Simulation summary

Formula & System & Method & Remark & Result \\
\hline
an adatom of Bi on free-standing monolayer 2H-MoTe2 & - & hybrid DFT (HSE06) & such sites, shapes and spins missed their lab check & nearest-neighbour Bi–Te distance in charge state -1 2.71 angstrom; out-of-plane height of Bi above the monolayer's outer atomic plane in the -1 charge state 2.63 angstrom; Bader charge of the Bi atom in charge state -1 -0.21 e \\
a-InZnO (In:Zn = 1:3) & Zn atom (neighbours O at 1.93, 1.96, 1.96 and 2.06 Å; nearest metal Zn at 2.63 Å; 2.61 Å from the defect) at interstitial H (charge +1; as a hydroxyl; nearest metals Zn at 2.4 Å, Zn at 2.5 Å, Zn at 2.6 Å, In at 2.7 Å and Zn at 2.8 Å) & HSE06 on r2SCAN geometries & such values missed their lab check; a learned potential made the glass; includes a lasting rearrangement of the glass & ⁶⁷Zn quadrupolar coupling constant C_Q 26.1 MHz; EFG tensor asymmetry 0.63 \\
surface reaction AlH(CH₃)₂I* + TiI₃* ⟶ Ti(CH₃)I₃* + AlH(CH₃)I* on the Al-terminated Al₃Ti(110) slab & - & rev-vdW-DF2 & this method missed its lab check; a bond is so stretched that an adsorbate may be little more than its pieces & ΔE‡ from the separately adsorbed reactants 0.61 eV \\
β-Si3N4(0001) with 6.0 NH2 and 6.0 NH per nm² & surface N atom (bonded to H and Si, and to Sn of the adsorbate; accepting an H bond from N, donating an H bond to N; level with the adsorbate-free surface's top heavy atom) beside the adsorbed product of the step N-H* + Sn(NMe2)4 → N-Sn(NMe2)3* + HNMe2, coverage 0.67 per nm² & r2SCAN ΔSCF on r2SCAN+rVV10 geometries & its lab check passed, but had no case like this; the product may have lower forms & N 1s BE (vs. E$_{vac}$ of the adsorbate-free surface, one-point calibration to experiment) 401.16 eV; N 1s binding energy shift relative to the substrate peak 0.74 eV; ΔBE_initial(N 1s) vs. substrate peak 0.76 eV; final-state contribution to the N 1s core-level shift relative to the substrate peak -0.02 eV \\
amorphous InGaZnO_x (In/Ga/Zn molar ratio 10/1/1) & In atom (with a share of the trapped electrons; neighbours O at 2.10, 2.11, 2.16 and 2.29 Å; nearest metal In at 3.20 Å; 2.28 Å from the defect) at an O vacancy (charge 0; the missing O was bonded to 3 In; nearest metals In at 1.8 Å, In at 2.3 Å, In at 2.3 Å, In at 3.1 Å and In at 3.6 Å) & DFT (r2SCAN) & not checked against measurements; a learned potential made the glass; it may ionize in a larger cell; with the core hole its sign may differ & initial-state indium 1s core-electron binding energy minus its mean value in the film without defects 0.53 eV; initial-state In 1s core-level binding energy shift relative to the same atom in the defect-free structure 0.27 eV \\
solid Sn(C8H21N2Si2)2 (C8H21N2Si2 has SMILES CC(=N[Si](C)(C)C)[N-][Si](C)(C)C) & molecular crystal, space group Pbcn, 4 formula units per primitive cell & PBE0-D4//rev-vdW-DF2 & the same calculation in rev-vdW-DF2 missed its lab check on differences between like compounds & static-lattice sublimation energy 124.4 kJ mol⁻¹; approximate solid-to-gas enthalpy change at 298 K (static energy change − 2RT) 119.4 kJ mol⁻¹; D4 vdW part of the vibrationless sublimation energy 145.4 kJ mol⁻¹ \\
reaction cyclo[CCHCHCHCHCH]* → cyclo[CCCHCHCHCH]* + H* on Mo/N-terminated β-Mo2N(001) & - & rev-vdW-DF2 & this method missed its lab check & E$_{a}$ from the adsorbed reactant 0.42 eV \\
clean TiN(100) & reaction Ru(chd)(CO)3 → C9H7O3Ru* + H* (by C-H scission, with the H going to the surface's N; Ru(chd)(CO)3 = tricarbonyl(1,3-cyclohexadiene)ruthenium), 1.16 nm² cell & r2SCAN+rVV10 & not checked against measurements & E(adsorbed products) − E(separated reactants) -0.51 eV \\